Computed values

With GGA-PBEsol, we obtain for Ca and Hf co-doped wurtzite GaN (4.17% and 4.17% of cation sites, respectively) (zero stress, single Ga₄₄Ca₂Hf₂N₄₈ SQS, lowest-energy unconstrained switching path found, 48 f.u. reversed) (remark: not checked against measurements) a polarization reversal barrier of 101.3 meV per formula unit.
With r2SCAN+rVV10, we obtain for Si-doped Pca21 HfO₂, 12.5% of cation sites, with (100)-layered dopants occupying adjacent cation planes in sequence (zero stress, Hf₂₈Si₄O₆₄ supercell, homogeneous switching with the polar and spacer layers exchanging roles) (remark: not checked against measurements) a polarization reversal barrier of 63.4 meV per formula unit, an energy offset of the reversed-polarization state from the starting state, without dopant migration of 22.8 meV per formula unit and a P_s = ΔP/2 along the c axis of 36.8 μC/cm².
With r2SCAN+rVV10, we obtain for tellurium-doped ZrO₂ in the polar Pca2_1 phase, Te on 3.12% of cation sites (0 GPa, one Zr₃₁TeO₆₄ quasirandom supercell, spatially uniform +P to −P switching, tetragonal pathway) (remark: not checked against measurements) a polarization reversal barrier of 53.8 meV per formula unit, an energy offset of the reversed-polarization state from the starting state, without dopant migration of 0.1 meV per formula unit and a P_s = ΔP/2 along the c axis of 51.7 μC/cm².
Calculations on wurtzite Al₀.₆₇Sc₀.₃₃N containing 8.33 at.% gallium relative to total cations ((0001) film, biaxial strain ε = -2%, one Al₂₈Sc₁₆Ga₄N₄₈ quasirandom cell, lowest-lying unconstrained +P to −P path found, 48 f.u.) with LDA (remark: not checked against measurements) yield a polarization reversal barrier of 76.0 meV per formula unit.
With r²SCAN, we obtain for wurtzite GaN containing 8.33 at.% lutetium relative to total cations (-3% biaxially strained (0001) film, disorder represented by a single Ga₄₄Lu₄N₄₈ SQS, concerted polarization flip through the flat-layered hexagonal structure) (remark: not checked against measurements) a polarization reversal barrier of 611.9 meV per formula unit, an energy offset of the reversed-polarization state from the starting state, without dopant migration of 0.0 meV per formula unit and a P_s = ΔP/2 along the c axis of 141.1 μC/cm².
Calculations on Hf₀.₅Zr₀.₅O₂ (polar orthorhombic, No. 29) doped with Ga on 3.12% of cation sites and F on 1.56% of anion sites (zero stress, single Zr₁₆Hf₁₅GaO₆₃F SQS, lowest-energy unconstrained switching path found, 32 f.u. reversed) with LDA (remark: not checked against measurements; its saddle is one of uniform reversal) yield a polarization reversal barrier of 44.6 meV per formula unit.
Calculations on Zn and Hf co-doped wurtzite GaN (8.33% and 8.33% of cation sites, respectively) (zero stress, single Ga₄₀Zn₄Hf₄N₄₈ SQS, homogeneous polarization switching via the nonpolar h-BN-like phase) with r²SCAN (remark: not checked against measurements) yield a polarization reversal barrier of 370.0 meV per formula unit, an energy offset of the reversed-polarization state from the starting state, without dopant migration of 1.1 meV per formula unit and a P_s = ΔP/2 along the c axis of 127.0 μC/cm².
Calculations on polar o-Hf₀.₅Zr₀.₅O₂ with 6.25% of the cations replaced by Al and 1.56% of the O sites left vacant as compensation (uniform cation-plane-crossing switching path through Pbcm (oxygen crosses), (001) film, ε_biax = -1%, one quasirandom Hf₁₅Zr₁₅Al₂O₆₃ cell) with r2SCAN+rVV10 (remark: not checked against measurements) yield a polarization reversal barrier of 135.8 meV per formula unit, an energy offset of the reversed-polarization state from the starting state, without dopant migration of 13.5 meV per formula unit and a P_s = ΔP/2 along the c axis of 71.4 μC/cm².
With LDA, we obtain for polar orthorhombic (Pca21) ZrO2 with Si on 6.25% of the cation sites ((111) film at 0% biaxial strain, one quasi-random Zr30Si2O64 cell, uniform polarization reversal with oxygen crossing the cation planes, through Pbcm) (remark: not checked against measurements) a polarization reversal barrier of 165.3 meV per formula unit, an energy offset of the reversed-polarization state from the starting state, without dopant migration of 0.3 meV per formula unit and a P_s = ΔP/2 along the c axis of 78.4 μC/cm².
With HSE06 on r2SCAN+rVV10 geometries, we obtain for polar orthorhombic Hf₀.₅Zr₀.₅O₂ (space group Pca2₁) (uniform cation-plane-crossing switching path through Pbcm (oxygen crosses), (111) film, ε_biax = -3%, one quasirandom Hf₁₆Zr₁₆O₆₄ cell) (remark: not checked against measurements) a polarization reversal barrier of 144.0 meV per formula unit.
With LDA, we obtain for Si-doped, O-deficient polar orthorhombic Pca2_1 ZrO₂ with Si on 3.12% of cation sites and uncompensated vacancies on 1.56% of O sites (zero stress, single Zr₃₁SiO₆₃ SQS cell, homogeneous polarization switching with polar and spacer layers interchanged) (remark: not checked against measurements) a polarization reversal barrier of 41.4 meV per formula unit, an energy offset of the reversed-polarization state from the starting state, without dopant migration of 28.3 meV per formula unit and a P_s = ΔP/2 along the c axis of 52.4 μC/cm².
Calculations on wurtzite Al₀.₆₇Sc₀.₃₃N containing 8.33 at.% lanthanum relative to total cations (zero stress, single Al₂₈Sc₁₆La₄N₄₈ SQS, lowest-energy unconstrained switching path found, 48 f.u. reversed) with HSE06 on r2SCAN+rVV10 geometries (remark: not checked against measurements) yield a polarization reversal barrier of 54.2 meV per formula unit.
With GGA-PBEsol, we obtain for Mg and Mo co-doped wurtzite AlN (12.5% and 4.17% of cation sites, respectively) (zero stress, single Al₄₀Mg₆Mo₂N₄₈ SQS, homogeneous polarization switching via the nonpolar h-BN-like phase) (remark: not checked against measurements) a polarization reversal barrier of 109.7 meV per formula unit, an energy offset of the reversed-polarization state from the starting state, without dopant migration of 2.9 meV per formula unit and a P_s = ΔP/2 along the c axis of 125.0 μC/cm².
With r2SCAN+rVV10, we obtain for polar orthorhombic (Pca21) ZrO2 with Ce on 6.25% of the cation sites ((001) film at -3% biaxial strain, one quasi-random Zr30Ce2O64 cell, uniform polarization reversal with the polar and spacer layers swapping roles) (remark: not checked against measurements) a polarization reversal barrier of 35.4 meV per formula unit, an energy offset of the reversed-polarization state from the starting state, without dopant migration of 0.0 meV per formula unit and a P_s = ΔP/2 along the c axis of 60.6 μC/cm².
Calculations on In,Ta-codoped polar orthorhombic ZrO₂ (Pca2₁) with 12.5% In and 12.5% Ta on the cation sites (zero stress, single Zr₂₄In₄Ta₄O₆₄ SQS cell, homogeneous polarization switching with polar and spacer layers interchanged) with r²SCAN (remark: not checked against measurements; another path to the same state is lower) yield a polarization reversal barrier of 40.5 meV per formula unit.
With GGA-PBEsol, we obtain for wurtzite AlN containing 33.3 at.% indium relative to total cations (-2% biaxially strained (0001) film, disorder represented by a single Al₃₂In₁₆N₄₈ SQS, concerted polarization flip through the flat-layered hexagonal structure) (remark: not checked against measurements) a polarization reversal barrier of 624.1 meV per formula unit, an energy offset of the reversed-polarization state from the starting state, without dopant migration of -0.2 meV per formula unit and a P_s = ΔP/2 along the c axis of 134.9 μC/cm².
With HSE06 on r2SCAN+rVV10 geometries, we obtain for Al,Ta-codoped polar orthorhombic Hf₀.₅Zr₀.₅O₂ (Pca2₁) with 3.12% Al and 3.12% Ta on the cation sites (zero stress, single Hf₁₅Zr₁₅AlTaO₆₄ SQS cell, homogeneous polarization switching with polar and spacer layers interchanged) (remark: not checked against measurements; may be too low, as this method's own top may lie elsewhere; another path to the same state is lower) a polarization reversal barrier of 27.1 meV per formula unit.
Calculations on Gd,Nb-codoped polar orthorhombic HfO₂ (Pca2₁) with 3.12% Gd and 3.12% Nb on the cation sites (zero stress, single Hf₃₀GdNbO₆₄ SQS, homogeneous polarization switching via Pbcm, O ions crossing the cation planes) with GGA-PBEsol (remark: not checked against measurements) yield a polarization reversal barrier of 161.1 meV per formula unit, an energy offset of the reversed-polarization state from the starting state, without dopant migration of 0.5 meV per formula unit and a P_s = ΔP/2 along the c axis of 67.6 μC/cm².
With r2SCAN+rVV10, we obtain for Zn and Si co-doped wurtzite AlN (4.17% and 4.17% of cation sites, respectively) (zero stress, single Al₄₄Zn₂Si₂N₄₈ SQS, homogeneous polarization switching via the nonpolar h-BN-like phase) (remark: not checked against measurements) a polarization reversal barrier of 252.5 meV per formula unit, an energy offset of the reversed-polarization state from the starting state, without dopant migration of 0.8 meV per formula unit and a P_s = ΔP/2 along the c axis of 135.9 μC/cm².
With LDA, we obtain for polar o-ZrO₂ with 6.25% of the cations replaced by Y and 1.56% of the O sites left vacant as compensation (biaxially strained (+2%) (111) film, single Zr₃₀Y₂O₆₃ SQS, coherent polarization reversal through the tetragonal structure) (remark: not checked against measurements; the tetragonal structure is distorted) a polarization reversal barrier of 19.5 meV per formula unit, an energy offset of the reversed-polarization state from the starting state, without dopant migration of 10.6 meV per formula unit and a P_s = ΔP/2 along the c axis of 44.9 μC/cm².
With r²SCAN, we obtain for Al₀.₇₅Sc₀.₂₅N (wurtzite), Ge content 18.8% of cation sites, compensating cation vacancies 6.25% of cation sites (zero stress, single Al₂₄Sc₁₂Ge₉N₄₈ SQS, homogeneous polarization switching via the nonpolar h-BN-like phase) (remark: not checked against measurements) a polarization reversal barrier of 170.9 meV per formula unit, an energy offset of the reversed-polarization state from the starting state, without dopant migration of 9.6 meV per formula unit and a P_s = ΔP/2 along the c axis of 109.8 μC/cm².
Calculations on polar o-HfO₂ with 3.12% of the cations replaced by Sr and 1.56% of the O sites left vacant as compensation (uniform cation-plane-crossing switching path through Pbcm (oxygen crosses), (001) film, ε_biax = -3%, one quasirandom Hf₃₁SrO₆₃ cell) with HSE06 on r2SCAN+rVV10 geometries (remark: not checked against measurements) yield a polarization reversal barrier of 137.8 meV per formula unit.
Calculations on polar o-ZrO₂ with 6.25% of the cations replaced by Fe and 1.56% of the O sites left vacant as compensation (zero stress, single Zr₃₀Fe₂O₆₃ SQS cell, homogeneous polarization switching with polar and spacer layers interchanged) with HSE06 on r2SCAN+rVV10 geometries (remark: not checked against measurements) yield a polarization reversal barrier of 34.4 meV per formula unit.
With HSE06 on r2SCAN+rVV10 geometries, we obtain for polar o-HfO₂ with 6.25% of the cations replaced by Al and 1.56% of the O sites left vacant as compensation (biaxially strained (-1%) (111) film, single Hf₃₀Al₂O₆₃ SQS, coherent polarization reversal through the tetragonal structure) (remark: not checked against measurements; the tetragonal structure is distorted) a polarization reversal barrier of 35.8 meV per formula unit.